{"formula": "LaNi2BiSb", "sg": "P4/nmm", "case": "(100) slab, 9.1 Å thick film", "xc": "PBEsol", "WF [eV]": 4.0}
{"formula": "CoMg8", "sg": "P-62m", "xc": "PBEsol", "near-Fermi-level density of states (DOS, window half-width ≈ 0.4 eV) [states/eV per atom]": 0.587}
{"formula": "YInSe3", "sg": "R3m", "case": "sheet, number of layers: 3", "xc": "HSE06+D3(BJ)", "remark": "doubtful: the run may have ended in a false, metastable or unconverged electronic or spin state", "calculated direct band gap [eV]": 0.272}
{"formula": "Ta2W", "sg": "I4/mmm", "xc": "HSE06", "remark": "doubtful: it includes the strain energy of another functional's geometry", "formation enthalpy [eV/atom]": -0.1}
{"formula": "Ca3PdZn8", "sg": "C2/m", "xc": "MACE-MPA-0 (machine-learned potential)", "second-order elastic constant C44 [GPa]": 28.90, "Poisson's ratio νH in the Hill approximation": 0.300, "polycrystalline longitudinal sound velocity [km/s]": 3.968, "speed of sound (shear waves, polycrystal) [km/s]": 2.120, "elastic Debye temperature θD [K]": 265.2}
{"formula": "Mg6CrNiO8", "sg": "P4/mmm", "case": "V_Mg⁰ (site 2 of 3), 32-site supercell", "xc": "PBEsol+DMFT", "largest long-lived d-shell local moment in the paramagnetic state [Bohr magnetons]": 2.964, "largest instantaneous d-shell magnetic moment [Bohr magnetons]": 3.094}
{"formula": "Sc3InAl3N7", "sg": "Cm", "case": "Pb_Sc (site 3 of 3), 1/9 substitution", "xc": "HISS", "remark": "doubtful: the cells may differ in a second way, such as a distortion that only some of them made, so their differences needn't come from the stated change", "calculated largest energy gap near the Fermi level [eV]": 1.531, "calculated electronic gap between occupied and empty levels [eV]": 1.111}
{"formula": "BaMg2Ge2", "sg": "I4/mmm", "case": "(100) surface, 6.9 Å film", "xc": "HSE06", "WF [eV]": 3.5}
{"formula": "CrPd4", "sg": "I4/m", "xc": "r²SCAN+SOC", "remark": "not the ground state", "near-Fermi-level density of states (DOS, window half-width ≈ 0.4 eV) [states/eV per atom]": 1.121, "largest on-site spin moment [Bohr magnetons]": 3.508, "largest single-atom μ_orb (magnitude) [Bohr magnetons]": 0.032}
{"formula": "YSc2N", "sg": "R-3m", "case": "(11-20) slab, 9.7 Å thick film", "xc": "v2-sregTM", "near-Fermi-level density of states (DOS, window half-width ≈ 0.2 eV) [states/eV per atom]": 1.088}
{"formula": "Sc3Pd2Cu", "sg": "P-3m1", "xc": "r²SCAN", "a [Å]": 4.630, "lattice constant c [Å]": 11.38}
{"formula": "CoNiW2P4", "sg": "P-3m1", "case": "Ni_Co⁰, 32-site supercell", "xc": "r²SCAN", "near-Fermi-level density of states (DOS, window half-width ≈ 0.4 eV) [states/eV per atom]": 0.290}
{"formula": "Ga2S3", "sg": "I41md", "case": "Al_Ga, 1/16 substitution", "xc": "LDA", "remark": "doubtful: it includes the strain energy of another functional's geometry", "energy of substitution [eV]": -1.0}
{"formula": "Pt3AgCu4", "sg": "Pmm2", "xc": "r²SCAN", "near-Fermi-level density of states (DOS, window half-width ≈ 0.4 eV) [states/eV per atom]": 0.483, "G_VRH [GPa]": 49.44, "VRH-averaged elastic modulus E [GPa]": 136.3, "Poisson's ratio νH in the Hill approximation": 0.378, "polycrystalline longitudinal sound velocity [km/s]": 4.200, "speed of sound (shear waves, polycrystal) [km/s]": 1.861}
{"formula": "SrCa2ZnO4", "sg": "Cmcm", "case": "Hg_Zn, 1/4 substitution", "xc": "r²SCAN", "energy of substitution [eV]": 3.4}
{"formula": "AuSnBi", "sg": "F-43m", "xc": "HSE06", "calculated band gap [eV]": 0.0}
{"formula": "Ga3Al2As5", "sg": "Cm", "case": "P_As (site 1 of 5), 1/15 substitution", "xc": "RS-DDH", "calculated largest energy gap near the Fermi level [eV]": 1.506, "calculated electronic gap between occupied and empty levels [eV]": 1.506, "experiment": "Al0.40Ga0.60As (alloy, F-43m): band gap = 1.92 eV (film, 296 K, band-edge photoluminescence peak energy, composition by AES)"}
{"formula": "HfW2TiO8", "sg": "Immm", "xc": "BLYP", "near-Fermi-level density of states (DOS, window half-width ≈ 0.4 eV) [states/eV per atom]": 0.351}
{"formula": "BaLaAl2Ge2", "sg": "P-3m1", "case": "(11-20) slab, 8.6 Å thick film", "xc": "MS-PBEl", "near-Fermi-level density of states (DOS, window half-width ≈ 0.2 eV) [states/eV per atom]": 0.441}
{"formula": "α″-Fe8N", "xc": "HISS", "magnetic moment [μB/atom]": 2.5, "experiment": "saturation moment per atom = 2.13 μB (α′, body-centred tetragonal)"}
{"formula": "Zr5C4N", "sg": "Immm", "case": "(001) slab, 16.4 Å thick film", "xc": "HSE06", "remark": "doubtful", "WF [eV]": 3.1}
{"formula": "In6GaP4As3", "sg": "Cm", "case": "S_As (next to 4 In), 1/9 substitution", "xc": "HSE06", "energy of substitution [eV]": 0.3}
{"formula": "Mg2CdSe2Te", "sg": "Cmc21", "case": "(100) slab, 6.5 Å thick film", "xc": "HSE06", "conduction band minimum below the vacuum level [eV]": 3.1}
{"formula": "TiNb5Al2C4", "sg": "P-3m1", "case": "neutral Nb-on-Ti antisite, 48-atom cell", "xc": "HSE06", "near-Fermi-level density of states (DOS, window half-width ≈ 0.4 eV) [states/eV per atom]": 0.234}
{"formula": "Ta3Mo2Fe", "sg": "P4/mmm", "case": "(110) slab, 4.5 Å thick film", "xc": "EAM (force field)", "E_surf [J m⁻²]": 2.2}
{"formula": "Sr3Ca15Bi2Te16", "sg": "P1", "case": "close pair", "xc": "r²SCAN", "calculated largest energy gap near the Fermi level [eV]": 0.858, "calculated electronic gap between occupied and empty levels [eV]": 0.858}
{"formula": "Hf3TiO8", "sg": "P-43m", "case": "N_O (3-fold site), 1/16 substitution", "xc": "r²SCAN", "calculated largest energy gap near the Fermi level [eV]": 1.707, "calculated electronic gap between occupied and empty levels [eV]": 1.707}
{"formula": "BaVAsO6", "sg": "P312", "case": "(11-20) surface, 7.5 Å film", "xc": "HSE06", "ionization potential [eV]": 8.1}
{"formula": "InAl2As3", "sg": "Cc", "case": "(010) slab, 6.2 Å thick film", "xc": "r²SCAN", "ionization potential [eV]": 5.4}
{"formula": "Mg4PtSi2", "sg": "R-3m", "xc": "r²SCAN", "formation enthalpy [eV/atom]": -0.4}
{"formula": "Rb3NiO2", "case": "(100) film, thickness of about 9 Å, with substitution of the outermost Rb by Cs", "xc": "optB88-vdW", "largest on-site spin moment [Bohr magnetons]": 0.796}
{"formula": "Nb3WMo8", "sg": "Immm", "case": "(001) slab, 4.7 Å thick film", "xc": "r²SCAN", "E_surf [J m⁻²]": 3.8}